DFT results

SbSn2 (I4/mmm); r2SCAN+rVV10; electrons per atom (filled shells, Sn 5s): 1.8; band centre from the Fermi level (filled shells, Sn 5s): -6.43 eV; electrons per atom (filled shells, Sn 5p): 2.2; band centre from the Fermi level (filled shells, Sn 5p): -3.38 eV; electrons per atom (filled shells, Sb 5s): 1.7; band centre from the Fermi level (filled shells, Sb 5s): -8.98 eV
CaCsN3O6 (R3); r2SCAN; mean Bader charge (Cs): 0.93 e; mean Bader charge (Ca): 1.64 e; mean Bader charge (N): 0.45 e; mean Bader charge (O): -0.65 e
YScCu2As4 (P4mm); r2SCAN; mean Bader charge (Y): 1.74 e; mean Bader charge (Sc): 1.64 e; mean Bader charge (Cu): 0.11 e; mean Bader charge (As): -0.90 e
CuIr2La2Si3 (Amm2); r2SCAN; permittivity at 633 nm (ε1): 7.3; permittivity at 633 nm (ε2): 18
SrPd4Ga8 (I4/mmm); r2SCAN; interband ε2 (0.5 eV): 74; interband ε2 (0.75 eV): 58; interband ε2 (1 eV): 42; interband ε2 (1.25 eV): 31; interband ε2 (1.5 eV): 29; interband ε2 (2 eV): 24
As2RhZr6 (P-62m); r2SCAN; interband ε2 (0.5 eV): 49; interband ε2 (0.75 eV): 42; interband ε2 (1 eV): 34; interband ε2 (1.25 eV): 34; interband ε2 (1.5 eV): 36; interband ε2 (2 eV): 20
HfInSc3 (P2_1/m); r2SCAN; sizes of spin moments (with spin-orbit coupling, Hf): 0.23 μB
La2MgP2 (P4/mbm); r2SCAN; quadrupole coupling size (Mg): 4.87 MHz; highest NQR line (Mg): 1.46 MHz; field gradient Vzz (P): 4.15 ×10²¹ V/m²; field gradient's asymmetry (P): 0.23